Crystal; Symmetry; Case; Functional; Density of states within about 0.2 eV of the Fermi energy [states/eV per atom]; ΔE vs. the undeformed cell [meV/atom]; Mean in-plane stress σ_∥ (positive = tensile) [GPa]
trigonal Ti₂HfCN₂; No. 156; -1.5% biaxial strain in the (11-20) plane; DFT (PBE); 0.348; 8.499; -8.802